DFT results

Q: What does RPBE ΔSCF on r²SCAN+rVV10 geometries give for a surface Ni atom (bonded to H and 4 Si, and to Al of the adsorbate; 0.2 Å above the adsorbate-free surface's top heavy atom) beside intact adsorbed AlH3(NMe3) on bare (010) surface of NiSi (space group Pnma, b < a and b < c) (coverage 0.89 per nm²) (remark: its lab check passed, but had no case like this; the thin slab distorts; the surface is metastable, as it has a lower form; at best metastable, as a reacted form is lower)?
A: The nickel 2p3/2 core-electron binding energy shift (ΔCEBE) from the same level in the substrate is -0.28 eV.